DFT results

LDA predicts that Sc-doped GaN in the planar-constrained layered hexagonal phase (50% cation substitution, dopants sequentially filling neighboring (0001) planes) (stress-free, Ga24Sc24N48 cell) has an a of 3.545 Å and a cell parameter c of 4.310 Å. r2SCAN + transition-state theory with a kT/h prefactor gives a Si dangling bond back-bonded to three N atoms near the interface of Si3N4 on the polar faces of GaN (1.0 Å into the amorphous Si3N4 from interface 2, the N face, (000-1), of GaN against Si3N4, total charge 0, reaction: Si• + H2 → Si-H + H) (remark: one path at one site in one model; not checked against measurements) a decadic logarithm of the forward rate constant in 1/s, corrected for zero-point energy, at 125 °C of 7.7 and a decadic logarithm of the forward rate constant in 1/s, corrected for zero-point energy, at 400 °C of 10.1. r2SCAN+rVV10 predicts that the reaction H(g) → H(surface) on bare Al(110) following hydrogen adsorption, 13.3 × 10¹⁴ cm⁻² H added (0.90 nm² cell) (remark: this method missed its lab check; a rebuilt layer, which a real surface needn't reach) has a coverage-averaged reaction energy, 0 → this coverage of -2.36 eV. RPBE//r2SCAN+rVV10 predicts that the etch step (*O)3Si(CH3) + HF(g) + HF(g) → (*O)2SiF(CH3) + *OH + HF(g) (HF breaking the Si-O back bond, with a second HF as the proton's relay) on a-SiO2 with 4.1 Si-CH3 groups/nm² (at the Si that starts bonded to O at 1.61, O at 1.64, O at 1.66 and C at 1.84 Å, whose 1.66 Å bond breaks, 1.45 nm² cell) (remark: not checked against measurements; one patch of a glass that a learned potential made; one site of one small amorphous model) has a total adsorption energy of the two co-adsorbed reactants (negative for exothermic adsorption) of -0.38 eV and a ΔE on going from isolated reactants to isolated products at the preferred site among those tested of -1.70 eV. transition-state theory with Eckart tunneling on ωB97M-V//ωB97X-D3(BJ) gives the gas-phase reaction HCl + Si(NH2)3 → H + SiCl(NH2)3 (second reactant: a molecular model of a K centre, which is a threefold Si with an unpaired electron; surface modeled: silicon nitride) (remark: not checked against measurements) a high-pressure-limit log₁₀(reaction efficiency per collision) at 100 °C of -8.7, a high-pressure-limit log₁₀(reaction efficiency per collision) at 200 °C of -7.6, a high-pressure-limit log₁₀(reaction efficiency per collision) at 300 °C of -6.9 and a high-pressure-limit log₁₀(reaction efficiency per collision) at 400 °C of -6.4. PBE0-D3(BJ)/SMD//B3LYP-D4 gives the aqueous cleavage of the Si-H bond of SiH(SiH3)2-H (a cluster model of silicon) by NH2O⁻ (3 further explicit waters, etchant at 1 mol/L, associative path) (remark: this method missed its lab check; the change with temperature is unreliable) a lg(k/s⁻¹) per bond from Eyring theory at 80 °C and c(etchant) = 1 mol/L of 1.0. rev-vdW-DF2 gives SiH3* on O-precovered Ru(0001), 7.9 O nm⁻² (1.02 nm² cell) a closest Si(ads)–Ru(surf) contact of 2.34 Å, a closest H(ads)–Ru(surf) contact of 1.73 Å and a d_max(Si-H) within the adsorbate of 1.75 Å. ωB97M-V//ωB97X-D3(BJ) predicts that gaseous AsF2 (name: arsenic difluoride) has an As 4p character of the vertically ionized orbital of 82 %, a F 2p character of the vertically ionized orbital of 15 % and a r_rms of the orbital vacated on vertical ionisation of 1.5 Å. r2SCAN gives oxygen vacancy near the a-HfO2/a-SiO2 interface (3.1 Å into the amorphous SiO2 from interface 1, at a site bonded to 2 Si) (remark: one site in one model; the same calculation in HSE06 missed its lab check) a (+2/0) charge transition level above the VBM of amorphous HfO2 of 1.90 eV and a (0/-1) charge transition level above the VBM of amorphous HfO2 of 4.15 eV. ωB97M-V//ωB97X-D3(BJ) predicts that the gas-phase reaction Ni(C2H4)(CO)2⁻ → Ni(CO)2⁻ + C2H4 (remark: not checked against measurements; the double hybrid and the other functionals disagree) has a 0 K dissociation energy of 1.06 eV. r2SCAN+rVV10 gives the etch step (*N)2(*NH)Si(OH) + HCl(g) → (*N)2(*NH)SiCl + H2O(g) (HCl replacing OH) on OH/NH-terminated β-Si3N4(0001) (6.0 OH/nm², 6.0 NH/nm²) (1.50 nm² cell) (remark: the surface is metastable, as it has a lower form) a Si-Cl distance at the transition state (a bond that the reaction forms) of 2.29 Å, a O-H distance at the transition state (a bond that the reaction forms) of 0.97 Å, a scissile Cl–H bond length in the transition structure of 2.12 Å and a scissile Si–O bond length in the transition structure of 2.37 Å. r2SCAN molecular dynamics predicts that one impact of a neutral 25 eV Ar atom on initially clean buckled-dimer Si(100)-p(2×2) with 13.5 F atoms added per nm² (incident along the normal, aimed at a point 0.1 Å from the middle of the widest gap between the top atoms, on a line that passes 1.44 Å from F 0.5 Å below the top and 0.89 Å from Si 3.5 Å below the top, slab at 0 K, depths below the host's highest atom, negative above it) (remark: one trajectory, not a mean) has an E_kin,slab(t = 672.5 fs) of 4.18 eV. r2SCAN with a full core hole predicts that an O atom (neighbours Zn at 2.02 Å (which has 4 O), Zn at 2.04 Å (4 O), In at 2.18 Å (5 O), In at 2.21 Å (6 O)) in amorphous 5:1:3 indium-gallium-zinc oxide (defect-free, quenched sample 3, 1 eV broadening, energy scale calibrated to ZnO's measured peak) (remark: such values missed their lab check; a learned potential made the glass) has an O K-edge onset energy (σ = 0.25 Mb) of 531.56 eV, an E_centroid (O K-edge XAS, 528–548 eV) of 538.44 eV, a 1st peak energy in O K-XANES (of 5 peaks) of 533.0 eV, an E_peak (O K-edge XAS, 2nd of 5 peaks) of 535.6 eV, an energy position of peak 3 of 5 in the O K-edge absorption spectrum of 539.1 eV and an energy position of peak 4 of 5 in the O K-edge X-ray absorption near-edge structure of 543.4 eV. r2SCAN predicts that C on O's site in MgO (Fm-3m) (charge -2, Oh symmetry, local vibrational mode: the only one, 3-fold degenerate) has a mode kinetic energy fraction on the defect C of 0.79, a fraction of the mode's kinetic energy on a Mg atom 2.06 Å from the defect's C atom (largest fraction among 6 such atoms) of 0.02, a 2nd largest fractional contribution to the mode kinetic energy among the 6 Mg neighbours 2.06 Å away from the C of the defect of 0.02, a 3rd largest fractional contribution to the mode kinetic energy among the 6 Mg neighbors 2.06 Å away from the C of the defect of 0.02, a mode KE fraction on one Mg at 2.06 Å from defect C (4th highest of 6 values) of 0.02 and a mode KE fraction on one Mg at 2.06 Å from defect C (5th highest of 6 values) of 0.02. PBEsol gives tetragonal (P42/nmc) ZrO2 co-doped with 3.12 at.% Al and 3.12 at.% Ta (cation basis) (stress-free, one quasi-random Zr30AlTaO64 cell) (remark: the same calculation in r2SCAN+rVV10 missed its lab check) a total energy difference with respect to the polar Pca2_1 polymorph of 14.3 meV per formula unit. optB88-vdW//r2SCAN+rVV10 gives the reaction BuSH → SBu* + H* (by S-H scission, on the surface's metal atoms; BuSH = butanethiol) on Cu(100), with half a layer of Cl in fourfold hollows (c(2×2)) (1.01 nm² cell) (remark: not checked against measurements; other bonds change too) an adsorbed-product state energy with respect to the isolated reactants of 0.63 eV.